Task: estimate the HISS result for (V_O + N) near the interface of amorphous SiO2 with overlying monoclinic HfO2(001) (distance to interface 2 = 0.8 Å, in m-HfO2) (remark: one site in one model; a lower state of another sort isn't counted; includes a wider rearrangement of the stack; not checked against measurements).
Answer: energy required to remove the N atom to a free neutral atom at fixed defect charge +2 2.67 eV and binding energy (positive if bound) relative to a free N atom (Fermi level at the VBM of monoclinic HfO2) 7.22 eV